DFT results

K3Nd2AcTe6 [C2/m] by r2SCAN+rVV10 (remark: 4f levels left out) -> energy above the convex hull 4 meV atom⁻¹, mass per unit volume 5.07 g/cm3, ΔEf with SOC -1.682 eV/atom
YHf2Co3 [P4/mmm] by r²SCAN -> enthalpy of formation -0.32 eV/atom
LiSrMnBr6 [P312] by r2SCAN+U+rVV10 -> Mn local moment 4.20 Bohr magnetons, Br local moment -0.06 Bohr magnetons
In₂NpCl₈ [C2/m] by r2SCAN+rVV10 -> electron band mass 34.00 m0
SrNiGeSi₂ [I4mm] by r²SCAN -> wavelength of the dip in R(λ) 630 nm, R_min at the reflectivity dip 49 %
Sr₂Pd₂Pb [C2/c] by r²SCAN -> Pd 4d PDOS per atom integrated over occupied states 9.6, barycentre of the filled part of the Pd 4d band referenced to the Fermi energy -2.81 eV, Pb 6s PDOS per atom integrated over occupied states 1.7, barycentre of the filled part of the Pb 6s band referenced to the Fermi energy -8.86 eV, Pb 6p PDOS per atom integrated over occupied states 3.4, barycentre of the filled part of the Pb 6p band referenced to the Fermi energy -2.25 eV
Heusler ScCu₂Ga by r²SCAN -> Sc 3d PDOS per atom integrated over occupied states 2.1, barycentre of the filled part of the Sc 3d band referenced to the Fermi energy -2.29 eV, Cu 3d PDOS per atom integrated over occupied states 9.7, barycentre of the filled part of the Cu 3d band referenced to the Fermi energy -3.41 eV, Ga 4s PDOS per atom integrated over occupied states 1.3, barycentre of the filled part of the Ga 4s band referenced to the Fermi energy -7.03 eV
K3Ca2UTe6 [C2/m] by r2SCAN+rVV10 -> mean Bader atomic volume of potassium 22.5 Å^3, mean Bader atomic volume of calcium 14.9 Å^3, mean Bader atomic volume of uranium 22.0 Å^3, mean Bader atomic volume of tellurium 51.6 Å^3